Q: What does r2SCAN give for orthorhombic PbGdCuS3 in Cmcm?
A: The splitting between the top valence band and the next same-spin band is 0.00 eV.

Q: What does r2SCAN give for triclinic Ti2Ta4Nb in P-1?
A: The orbital-resolved DOS at EF for Ti 3d (eV⁻¹ per Ti atom) is 1.45, the orbital-resolved DOS at EF for Ta 5d (eV⁻¹ per Ta atom) is 0.92 and the orbital-resolved DOS at EF for Nb 4d (eV⁻¹ per Nb atom) is 1.05.

Task: estimate the r2SCAN result for Sr2ZnRuO6 in P21/c.
Answer: free-carrier plasma frequency 1.38 eV, r.m.s. Fermi speed 1.38 ×10⁵ m/s, ρ0λ product 38.1 ×10⁻¹⁶ Ω m², ωp,min 1.31 eV, plasma frequency along the direction where it is highest 1.46 eV and best-axis ρλ 35.3 ×10⁻¹⁶ Ω m²

Task: estimate the r²SCAN+rVV10 result for orthorhombic Bi2In3S7 in Cmc21.
Answer: Bi-site Vzz 9.35 ×10²¹ V/m², asymmetry parameter of the electric field gradient at Bi 0.51, absolute value of eQV_zz/h at the bismuth nucleus 95.4 MHz and position of the highest-frequency peak in the bismuth NQR spectrum 15.6 MHz

Q: What does r²SCAN+rVV10 give for PuBr2 in P-3m1?
A: The mean imaginary dielectric constant ε₂ due to interband transitions at wavelengths of 800 to 2500 nm is 12.

Q: What does HSE06 give for monoclinic La2CrVS6 in P21/c?
A: The calculated smallest valence-to-conduction band separation at the same k-point is 1.77 eV.

Q: What does r2SCAN give for orthorhombic MnCoP in Pnma?
A: The reflectivity at 450 nm is 54 %, the reflectivity at 550 nm is 53 %, the reflectivity at 633 nm is 51 % and the reflectivity at 650 nm is 51 %.

Q: What does r²SCAN + SOC give for monoclinic BaTe2 (barium ditelluride) in C2/m?
A: The spin-splitting energy ΔE (VB) is 0.00 meV, the valence-band spin-splitting constant is 0.00 eV Å, the spin splitting ΔCB is 0.00 meV and the conduction-band spin-splitting coefficient α is 0.00 eV Å.

Q: What does r2SCAN give for orthorhombic SrIr2In3 in Cmcm?
A: The volume per atom is 22.2 A^3/atom.

Q: What does r2SCAN give for orthorhombic RbCo2Se3 in Cmcm?
A: The magnetic moment is 0.00 Bohr magnetons per atom.

Task: estimate the r2SCAN result for CaYNi4Sn2 in P-6m2.
Answer: density of states at the Fermi energy including spin-orbit interaction 0.62 per eV per atom

Task: estimate the HSE06 result for Gd3Fe4CmO12 in Pm.
Answer: calculated smallest valence-to-conduction band separation at the same k-point 3.64 eV and calculated band-gap energy (incl. SOC) 3.16 eV